Computed values

Formula	Space group	Theory	Density of states within about 0.2 eV of the Fermi energy [states/eV per atom]	ħω_p (directional average) [eV]	ω_p (basal plane) [eV]	c-axis Drude plasma frequency [eV]	Orientationally averaged ρλ figure of merit [10⁻¹⁶ Ω m²]	Basal-plane ρλ [10⁻¹⁶ Ω m²]
LaRuZnB2	I-4m2	r2SCAN	0.624	4.357	4.820	3.238	11.28	9.627